First-principles data

- adsorbed PH3 on 4H-SiC(0001):OH with every surface Si site bearing one OH, 1.02 intact molecules per nm²: r2SCAN+rVV10 (remark: an idealized termination) shortest nonbonded distance from adsorbate P to surface O 3.16 Å, largest change in P-H bond length on adsorption -0.001 Å